Calculated properties

Cs5NiO2(O2)2 [P-1] by r2SCAN+U → calculated smallest direct band-gap energy Eg,dir 0.53 eV, calculated fundamental gap including spin–orbit effects 0.52 eV